Task: estimate the HSE06-D3(BJ)//r²SCAN+rVV10 result for H2O adsorbed on a full inhibitor layer of 1,2,4-triazole (bound by triazole + OH* → C2H2N3* + H2O; 3.4 per nm²) on amorphous SiO2 with 4.1 OH per nm² (1.45 nm² cell) (remark: r2SCAN+rVV10 missed its lab check on layers' densities and losses; one patch of a glass that a learned potential made; the slab has a lower form).
Answer: non-dissociative adsorption energy (negative if bound) -0.58 eV

Task: estimate the LAK ΔSCF on r²SCAN geometries result for an O atom (neighbours In at 2.03 Å (which has 5 O), In at 2.04 Å (5 O), In at 2.36 Å (6 O); 3.99 Å from the defect) at an O vacancy (charge 0; the missing O was bonded to 1 In, 1 Ga and 2 Zn; nearest metals In at 1.6 Å, Zn at 1.8 Å, Ga at 2.3 Å, Zn at 2.8 Å and Ga at 3.4 Å) in amorphous InGaZnO4 quenched at 270 K/ps (remark: not checked against measurements; a learned potential made the glass).
Answer: O 1s core-level shift (CLS) from the mean O binding energy in the pristine film -1.04 eV